Simulation summary

Crystal  Symmetry  Case  Method  Remark  Result
monoclinic HfO₂  -  Hf monovacancy, charge -1, spin 1/2, about C1 symmetry, nucleus: O with 1 O at 1.32 Å and 2 Hf at 2.17 to 2.36 Å, 1.32 Å from the atom with the most spin  PBEsol on HSE06 geometries  the state is in doubt  isotropic part of the ¹⁷O hyperfine tensor -15.0 MHz; anisotropic ¹⁷O hyperfine coupling constant b (A∥ = a + 2b) -54.2 MHz; e²qQ/h for ¹⁷O -13.0 MHz; local spin population from Voronoi analysis 0.320 electrons
tetragonal Al₂Cu  I4/mcm, No. 140  B interstitial migration, in the slowest direction, within the (001) plane  RPBE + harmonic transition-state theory on rescaled r²SCAN geometries and vibrations  not checked against measurements  log10 diffusivity (m²/s, T = 100 °C) -26.4; log10 diffusivity (m²/s, T = 400 °C) -17.5; log10 diffusivity (m²/s, T = 800 °C) -13.3; Arrhenius activation energy Ea of diffusion at 400 °C 1.48 eV; log₁₀[D₀/(m² s⁻¹)] at 400 °C -6.4
InP  F-43m  in compression along [110], other stresses relaxed  r2SCAN  past the first instability in r2SCAN  length of the most stretched In–P bond at 21% compressive strain 2.539 Å; length of the most stretched In–P bond at 22% compressive strain 2.564 Å
TaH2(NH3)Cp2 adsorbed on N-terminated ε-TaN(10-11)  -  -  rev-vdW-DF2  -  shortest interfacial Ta–N bond, adsorbate Ta to surface N 2.03 Å; shortest tantalum-tantalum bond from adsorbate to surface 3.06 Å; shortest interfacial C–Ta bond, adsorbate C to surface Ta 2.34 Å; shortest interfacial H–Ta bond, adsorbate H to surface Ta 1.92 Å; maximum Ta–C bond distance in the adsorbate 2.46 Å; longest intra-adsorbate C-C bond length 1.55 Å
substitutional nitrogen impurity (N_O) in an amorphous oxide of Ga and Zn in the atomic ratio 1:1  -  charge -1, as a nitride ion, with N bonded to Ga at 1.89 Å, Zn at 1.90 Å, Zn at 1.93 Å, Zn at 1.94 Å  r2SCAN  a learned potential made the glass  highest harmonic LVM wavenumber of the defect in a rigid host 717 cm-1; Bader charge on that N atom -1.54 e
W  Im-3m  interstitial Br, under 1 bar each of HBr and H2, if no compound forms  r2SCAN  not checked against measurements; the small cell strains the interstitial, raising its energy  log₁₀ solubility of Br (Br/host atomic ratio) at 100 °C -167.2; log₁₀ solubility of Br (Br/host atomic ratio) at 400 °C -94.8; log₁₀ solubility of Br (Br/host atomic ratio) at 800 °C -61.1
a-InZnO (In:Zn = 2:1)  -  Zn atom (bonded to 4 O; to 5 O without the defect; 3.62 Å from the defect) at interstitial H (charge -1; as H on metal; nearest metals Zn at 1.6 Å, In at 2.1 Å, In at 3.1 Å, In at 3.6 Å and Zn at 3.6 Å)  r2SCAN  such values missed their lab check; a learned potential made the glass; usually not the lowest form at this charge  ⁶⁷Zn quadrupolar coupling constant C_Q 31.3 MHz; EFG asymmetry parameter η 0.47
one W atom on free-standing monolayer h-BN with a four-atom hole (one N and its three neighbours) whose 6 rim atoms are replaced by O  -  at the transition state for passing through  r²SCAN+rVV10  -  ΔE_def(sheet) 0.07 eV
non-crystalline InGaZnO₄  -  O atom (bonded to 3 In and 1 Zn; 2.58 Å from the defect) at interstitial H (charge +1; as a hydroxyl; nearest metals Zn at 2.4 Å, In at 2.7 Å, In at 2.9 Å, Zn at 2.9 Å and In at 2.9 Å)  LAK on r²SCAN geometries  such values missed their lab check; a learned potential made the glass; includes a lasting rearrangement of the glass  oxygen-17 quadrupolar coupling C_Q 4.41 MHz
fluorinated beta-Ga₂O₃(010), 11.6 F/nm²  -  reaction Ga* + 3 F* + SiCl4(g) → Ga vacancy + GaF2Cl(g) + SiFCl3(g) at a top Ga atom (originally bonded to 3 F and 2 O), 1.37 nm² cell  RPBE//r²SCAN+rVV10  r2SCAN+rVV10 missed its lab check on which materials etch; the surface is metastable, as it has a lower form  energy of the overall reaction per atom removed 1.35 eV
missing O atom near the interface of amorphous HfO₂ with amorphous InGaZn₄O₇  -  6.7 Å into the amorphous InGaZn4O7 from interface 1, total charge +2, reaction: H in the O vacancy + H on a nearby anion → the vacancy + H2  r2SCAN  one path at one site in one model; an end point may not be fully relaxed; may include a change elsewhere in the stack; not checked against measurements  reverse barrier 0.37 eV
amorphous multicomponent oxide with In, Ga and Zn cations in a mole ratio of 10:1:1  -  O atom (bonded to 2 In and 1 Ga; 3.23 Å from the defect) at an O vacancy (charge 0; the missing O was bonded to 2 In and 1 Ga; nearest metals Ga at 1.8 Å, In at 2.1 Å, In at 2.6 Å, In at 3.1 Å and In at 3.2 Å)  r2SCAN  not checked against measurements; a learned potential made the glass; it may ionize in a larger cell; with the core hole its sign may differ  O 1s BE shift (initial state only) vs. mean O BE of the defect-free film -0.17 eV; initial-state contribution to the O 1s binding energy shift, referenced to the same atom with no defect present -0.06 eV
amorphous SiO₂ with 4.1×10¹⁴ OH/cm²  -  inhibitor layer of methanesulfonic acid (bound by MeSO3H + OH* → CH3SO3* + H2O), 1.45 nm² cell  optB88-vdW//r²SCAN+rVV10  r2SCAN+rVV10 missed its lab check on layers' densities and losses; one patch of a glass that a learned potential made; the slab has a lower form  differential reaction energy per molecule between coverages of 0 and 0.7 nm⁻² -0.51 eV; differential reaction energy per molecule between coverages of 0.7 and 1.4 nm⁻² -0.25 eV; differential reaction energy per molecule between coverages of 1.4 and 2.1 nm⁻² -0.23 eV; differential reaction energy per molecule between coverages of 2.1 and 2.8 nm⁻² -0.16 eV; differential reaction energy per molecule between coverages of 2.8 and 3.4 nm⁻² -0.23 eV; differential reaction energy per molecule between coverages of 3.4 and 4.1 nm⁻² 0.53 eV
hexagonal Ti  P6₃/mmc, No. 194  N interstitial migration, in the slowest direction, within the (001) plane  r²SCAN+rVV10 + harmonic transition-state theory on rescaled r²SCAN geometries and vibrations  the same calculation in r2SCAN missed its lab check on diffusivities  log10 diffusivity (m²/s, T = 100 °C) -39.9; log10 diffusivity (m²/s, T = 400 °C) -24.7; log10 diffusivity (m²/s, T = 800 °C) -17.7; Arrhenius activation energy Ea of diffusion at 400 °C 2.52 eV; log₁₀[D₀/(m² s⁻¹)] at 400 °C -5.9
amorphous multicomponent oxide with In, Ga and Zn cations in a mole ratio of 2:1:1  -  Zn atom (bonded to 4 O; 3.14 Å from the defect) at interstitial H (charge -1; as a hydroxyl; nearest metals In at 2.6 Å, Zn at 2.6 Å, In at 2.6 Å, In at 2.6 Å and Zn at 2.7 Å)  LAK on r²SCAN geometries  such values missed their lab check; a learned potential made the glass; it may ionize in a larger cell; metals trap two of the electrons, and in HSE06 such forms are almost never as stable as charge +1  ⁶⁷Zn quadrupolar coupling constant C_Q 26.4 MHz
the transition state of the gas-phase silylation Nb(CH3O)5 + SiH4 → Nb(CH3O)4(SiH3) + CH3OH  -  singlet path  ωB97X-D3(BJ)  -  distance between the H and O atoms of the bond being made 1.22 Å; MBO(H···O) for the bond being formed 0.41
H–Te pair (neutral atoms, isolated)  -  lowest electronic state found, head-on collision, by centre-of-mass energy  scalar-relativistic PBE0  not checked against measurements  closest-approach distance at 1000 eV 0.2062 Å; closest-approach distance at 3000 eV 0.1101 Å
free-standing ZrO₂ slab (parent phase: monoclinic P21/c, orientation: (001), cation layers: 2)  -  in-plane lattice relaxed, with areas as cut, bare  r²SCAN+rVV10  not checked against measurements; the film left that phase as it relaxed, and what it became depends on the search  mean interplanar spacing of cation planes 1 and 2 over both film surfaces, indexed from each surface inwards 2.416 Å
bare Ru(0001) versus 4H-SiC(0001), with one OH on each top Si atom  -  initial uptake of bis(ethylcyclopentadienyl)ruthenium after the inhibitor aniline (100 Pa; a layer with a one-molecule gap in each cell wherever it stays), precursor at 10 Pa  transition-state theory on optB88-vdW//r²SCAN+rVV10 (no better than guessing on published processes)  r2SCAN+rVV10 missed its lab check on sticking probabilities; first steps on ideal surfaces, not a film's selectivity; this approach missed its lab check on selectivity; uptake on Ru(0001) may be too high; uptake on hydroxylated SiC may be too high  decades of uptake selectivity, Ru(0001) over hydroxylated SiC, at 150 °C 26.8; decades of uptake selectivity, Ru(0001) over hydroxylated SiC, at 250 °C 22.9; decades of uptake selectivity, Ru(0001) over hydroxylated SiC, at 350 °C 20.2
180° wall between polar domains on the (112̄0) plane of wurtzite SiC  -  the armchair inversion boundary, at -2% biaxial strain across the polar axis  r2SCAN  not checked against measurements  domain-wall energy 583.6 mJ/m²; domain-wall migration barrier per unit area 647.7 mJ/m²; polarization difference across the domain wall 399.5 μC cm⁻²
Rh  Fm-3m  Ga migration by the vacancy mechanism, path: the lowest for long-range travel, on Rh's site, paired with a vacancy of Rh  RPBE  the same calculation in PBEsol missed its lab check  lowest eigenvalue of the saddle-point elastic dipole tensor relative to the orientation-averaged ground state (positive for lattice expansion) 0.3 eV; ΔP2 (ΔP1 ≤ ΔP2 ≤ ΔP3), principal values of the saddle-point elastic dipole minus the orientation-averaged ground-state dipole, positive = expansive 0.3 eV; largest eigenvalue of ΔPij = Pij(saddle) − ⟨Pij(ground state)⟩ averaged over orientations (positive for lattice expansion) 10.2 eV
amorphous TiO₂ with 4.1×10¹⁴ OH/cm²  -  reaction [C6H6N]* + Ti(NMe2)4 → NMe2* + [C6H6N]Ti(NMe2)3 (Ti(NMe2)4 = tetrakis(dimethylamido)titanium) at a full inhibitor layer of aniline (bound by aniline + OH* → C6H6N* + H2O; 2.7 per nm²), less one molecule per cell,, 1.46 nm² cell, gas at 10 Pa  transition-state theory on optB88-vdW//r²SCAN+rVV10  not checked against measurements; one patch of a glass that a learned potential made; with estimated vibrations  Arrhenius desorption energy E_des of the gaseous product, T = 250 °C 1.26 eV; log10 k_des (k_des in s⁻¹) for the gaseous product at 250 °C 8.1
a-InGaO (In:Ga = 1:5)  -  H atom (neighbours Ga at 1.60 Å (which has 4 O); nearest O at 2.48 and 2.54 Å) at interstitial H (charge -1; as H on metal; nearest metals Ga at 1.6 Å, In at 2.5 Å, Ga at 3.0 Å, Ga at 3.2 Å and Ga at 3.5 Å)  HSE06 on r²SCAN geometries  such values missed their lab check, which had only other elements; a learned potential made the glass; usually not the lowest form at this charge  ²H NMR quadrupolar coupling parameter C_Q 0.064 MHz; EFG asymmetry parameter η 0.25
nitrided SiO₂ on the 4H-SiC{0001} faces  -  Si atom (bonded to 3 C at 1.78 to 1.81 Å; 2.0 Å from the defect's centre; 1.1 Å into the 4H-SiC from the interface at the Si face (0001) of 4H-SiC) at an O vacancy (charge +2; 0.9 Å into the amorphous SiO2 from the interface at the Si face (0001) of 4H-SiC) in a stack  HSE06  one small model of the interface  q_Si (IAO, ground state) 1.15 e